Within PET-OMAD-S (machine-learned potential), BaPt2Cu2Au [Cccm] is found to have a formation energy per atom of -0.29 eV atom⁻¹.
Within HSE06, MgIrRuCoC [Pmm2] (4/4 SL) (remark: doubtful: it includes the strain energy of another functional's geometry) is found to have a formation energy per atom of 0.02 eV atom⁻¹.
Within RPA@r2SCAN, Pt2B [P63/mmc] is found to have a formation energy per atom of -0.15 eV atom⁻¹.
Ca2Co3Pb [R-3m] was studied in MACE-MPA-0 (machine-learned potential), where its bulk modulus equals 67 GPa.